Within DFT-PBEsol, Ti on Al's site in wurtzite AlN in P63mc (charge -1, 2 unpaired electrons) is found to have an on-site force constant of Ti along the softest direction of 8.2 eV/Å², an intermediate principal value of the onsite force-constant tensor Φ_ii of the titanium atom of 21.1 eV/Å² and a maximum principal value of the onsite force-constant tensor Φ_ii of the titanium atom of 21.1 eV/Å².